V<sub>6</sub>Ge<sub>2</sub>P in #157, neutral vanadium-on-Ge antisite, 27 atoms/cell
functional: PBEsol+DMFT
largest local d moment surviving at long times in the paramagnet: 0.239 μ_B
largest instantaneous d-shell magnetic moment: 1.895 μ_B

In<sub>3</sub>Zn<sub>8</sub>Ca<sub>3</sub> in #12, Cd<sub>In</sub> (8-fold site), 1 in every 6 substituted
functional: optB86b-vdW
remark: doubtful: it includes the strain energy of another functional's geometry
substitutional energy: 0.05 eV

AlCrF<sub>6</sub> in #148, (11-20) surface plane, 5.0 Å thick layer
functional: r2SCAN+rVV10
electron affinity (EA): 6.39 eV

Ge2Sn2SeSTe2 in Pm, #6
functional: PET-OMAD-S (machine-learned potential)
polycrystalline shear wave velocity: 1.827 km s⁻¹
Debye temperature derived from elastic moduli: 205.3 K

VNb4O12 in P1
functional: HSE06
calculated occupied-unoccupied gap: 2.974 eV
largest atomic spin magnetic moment: 0.811 μ_B

Al<sub>2</sub>GaNiRh<sub>2</sub>Ti<sub>3</sub> in #38
functional: TM
remark: doubtful: the average over energy may be far from the value at the Fermi level itself, and can even change the other way
density of states within about 0.4 eV of the Fermi energy: 0.529 states/eV per atom

Rb2TiBr6 in Fm-3m
functional: PBEsol
polycrystalline longitudinal sound velocity: 2.341 km s⁻¹
polycrystalline shear wave velocity: 1.285 km s⁻¹
Debye temperature derived from elastic moduli: 135.4 K

Mo<sub>2</sub>Nb in #139, (110) surface plane, 6.7 Å thick layer
functional: r2SCAN
density of states within about 0.2 eV of the Fermi energy: 0.963 states/eV per atom

AlCo<sub>2</sub>Si<sub>2</sub> in #164, vanadium-on-Al substitution, 1 in every 6 substituted
functional: r2SCAN+SOC
remark: doubtful: it includes the strain energy of another functional's geometry
substitutional energy: 0.60 eV

AlCuAgTi in #99
functional: HSE06
density of states within about 0.4 eV of the Fermi energy: 0.444 states/eV per atom

La5GeSe4 in I4/m, neutral La vacancy (next to 1 Ge and 5 Se), 30-atom cell
functional: r2SCAN+SOC
density of states within about 0.4 eV of the Fermi energy: 0.405 states/eV per atom

TiRh3Au5 in Imm2
functional: PET-OMat-S (machine-learned potential)
formation energy per atom: -0.16 eV atom⁻¹

Sn<sub>3</sub>InNi<sub>2</sub> in #132
functional: HSE06
formation energy per atom: -0.22 eV atom⁻¹

Zr<sub>3</sub>Y<sub>4</sub>O<sub>12</sub> in #148
functional: vdW-DF3-opt1
hole effective mass (harmonic mean over directions): 1.098 m₀

FeRhCoGa in F-43m, (110) surface, 4.1 Å film
functional: r2SCAN
specific surface energy: 2.06 J/m²

SnCd<sub>9</sub>Se<sub>8</sub> in #8, intermediate pair
functional: r2SCAN
pair interaction energy (negative = attractive): -0.373 eV

1T-palladium ditelluride, Sb<sub>Pd</sub>, 1 in every 9 substituted
functional: HISS
remark: doubtful
density of states within about 0.4 eV of the Fermi energy: 0.359 states/eV per atom

InVF<sub>3</sub> in #221, Ti<sub>V</sub>, 1 in every 6 substituted
functional: PBEsol
remark: doubtful: the moment doesn't fit the electron count, so bands are partly filled on this k-mesh
net magnetic moment of the simulation cell (spin only): 1.399 μ_B
largest atomic spin magnetic moment: 2.313 μ_B

Ga6AlP3As4 in Imm2, neutral Ga vacancy (site 6 of 6), 28-atom cell, from the pure elements
functional: WC
remark: doubtful: it includes the strain energy of another functional's geometry
defect formation energy: 3.65 eV

TaLa<sub>6</sub>O<sub>12</sub> in #148, neutral Cu<sub>i</sub>, 38 atoms/cell
functional: PBEsol
density of states within about 0.4 eV of the Fermi energy: 0.036 states/eV per atom
degree of spin polarisation around E<sub>F</sub>: -2.74 %
net magnetic moment of the simulation cell (spin only): 1 μ_B
largest atomic spin magnetic moment: 0.468 μ_B

MnCu<sub>2</sub>SiSe<sub>4</sub> in #31
functional: HSE06
calculated largest spacing between adjacent energy levels near the Fermi level: 1.876 eV
calculated occupied-unoccupied gap: 1.876 eV
largest atomic spin magnetic moment: 4.545 μ_B

rhombohedral TmC3O6H3 in R3m, rhombohedral, S replacing O (3-fold site), 16.7% S-doped
functional: PBEsol
length of lattice vector a: 11.25 Å
cell parameter along the c axis: 4.048 Å
average nearest-neighbor distance at the doped site: 1.674 Å
relative change in volume per atom: 12.79 %

TiScN in #62, neutral Sc<sub>Ti</sub>, 24-atom simulation cell, with respect to the elemental phases
functional: TM
remark: doubtful: it includes the strain energy of another functional's geometry
defect formation energy: 0.14 eV

RhGa3 in P42/mnm, (100) surface, 6.5 Å film
functional: PBEsol
specific surface energy: 1.56 J/m²

Mo<sub>2</sub>Nb<sub>3</sub> in #139, neutral Va<sub>Nb</sub> (14-fold site), 25 atoms/cell
functional: HSE06
density of states within about 0.4 eV of the Fermi energy: 0.710 states/eV per atom

ordered ZrS<sub>0.5</sub>Se<sub>1.5</sub> in #31, ultrathin sheet, layer count 4
functional: HSE06+D3
cleavage energy: 0.25 J/m²

Ti<sub>2</sub>SiMoC<sub>4</sub> in #156, Ga<sub>Si</sub> (site 1 of 2), 1 in every 6 substituted
functional: vdW-DF2
remark: doubtful: it includes the strain energy of another functional's geometry
substitutional energy: 0.47 eV

Po<sub>2</sub>Bi<sub>2</sub>S in #166
functional: LDA
bulk elastic modulus: 46 GPa

ordered Ge<sub>0.75</sub>Si<sub>0.25</sub> in #11
functional: HSE06
calculated bandgap energy: 0.56 eV

ScCr6Ge6 in P6/mmm, (10-11) surface, 11.5 Å film
functional: PBEsol
remark: doubtful: the cells may be in different spin or electronic states, so their differences needn't come from the stated change
density of states within about 0.2 eV of the Fermi energy: 0.808 states/eV per atom

Cr<sub>3</sub>VZr<sub>2</sub>Nb<sub>6</sub> in #65
functional: PBEsol
formation energy per atom: 0.13 eV atom⁻¹

CoIrTi<sub>6</sub> in #139, (100) surface plane, 8.5 Å thick layer
functional: r2SCAN
remark: doubtful
net magnetization: 0.09 μB/atom